Simulation summary

Ba2Cu2ZrS5 (C2/m) was studied in r2SCAN+rVV10, where its frequency of the lowest Γ-point optical mode equals 59 cm⁻¹, its maximum zone-center phonon frequency with LO-TO splitting equals 344 cm⁻¹ and its mean polar phonon frequency equals 90 cm⁻¹.
Within r2SCAN, from the optical spectrum, Chevrel-type CdMo6Se8 is found to have a Drude plasma frequency of 1.32 eV.
CaCdGe2N4 (I-4) was studied in HSE06, where its cell volume per atom equals 13.2 Å³ per atom.
Within HSE06, BeHCO (P3m1) is found to have a computed energy band gap of 3.92 eV.
Ag2TiOF4 (Pnma) was studied in r2SCAN+rVV10 with independent particles and HSE06's gap, at 589 nm, where its optical birefringence at λ = 589 nm (provided ħω is below the direct bandgap) equals 0.117 and its index of refraction at λ = 589 nm (if hν is below the direct bandgap) equals 1.93.
Within r2SCAN+rVV10, PdSBrCl (P-1) is found to have a crystal density of 4.49 g/cm³ and an energy of cohesion of 3.00 eV atom⁻¹.
NaAl(CO3)2 (R-3) was studied in HSE06, where its computed minimum direct energy gap equals 7.48 eV.
Within r2SCAN, LiTe2 (P-3m1) is found to have a cell volume per atom of 26.1 Å³ per atom.